Simulation summary

| crystal | case | theory | remark | E^f (q = 0), H-passivated site as reference [eV] | E^f (q = -1), H-passivated site as reference [eV] |
|---|---|---|---|---|---|
| O3≡Ge• dangling bond near the GeO2/Ge(111) interface | in a-GeO2 5.9 Å from interface 2, Fermi energy at the Ge valence-band edge, against the isolated H2 molecule | HSE06 hybrid DFT | one site in one model; not checked against measurements | 1.35 | 1.85 |